Computed values

With ωB97X-D3(BJ), we obtain for the gas-phase oxidative-addition pathway from RuCl₂(CO)₂ + SiH₂Cl₂ to RuH(SiHCl₂)Cl₂(CO)₂ (remark: a species has a lower, rearranged form; a species has a lower isomer) a Hirshfeld partial charge on Ru in the reaction product of 0.31 e.